| compound | system | theory | remark | result |
|---|---|---|---|---|
| Si(100)-(2×1) with H-Si-Si-H surface dimers | reaction Si-H* + Sb(OEt)3 → Si-Sb(OEt)2* + EtOH (ligand exchange on a hydrogen-ended surface), 1.18 nm² cell | RPBE//r²SCAN+rVV10 | not checked against measurements | ΔE_ads before reaction (negative if bound) 0.54 eV; reaction energy from separated reactants to separated products 0.11 eV; reaction energy from separated reactants to adsorbed products, before desorption 1.21 eV |
| α-cristobalite SiO2(101) with 4.9 single silanols per nm² | etch step (*O)3SiF + H2O(g) → (*O)2SiF(OH) + *OH (H2O breaking the Si-O back bond; biaxially strained by -2%), 1.57 nm² cell | r²SCAN+rVV10 | not checked against measurements | energy of adsorption before reaction (negative = favourable) -0.71 eV; reaction energy from separated reactants to product -0.08 eV; energy of reaction from isolated reactants to product at the most favorable site sampled -0.28 eV |
| unpassivated Ge(111)-2×2 surface with germanium adatoms | reaction SiH2Br2(g) → SiH2Br* + Br* (dissociative adsorption; SiH2Br goes to the Ge rest atom and Br to the Ge adatom) at an adatom and the nearest rest atom (bare Ge and bare Ge), 1.66 nm² cell | rev-vdW-DF2//r²SCAN+rVV10 | not checked against measurements | ΔE_ads before reaction (negative if bound) -0.42 eV; reaction energy relative to the separated reactants -1.05 eV |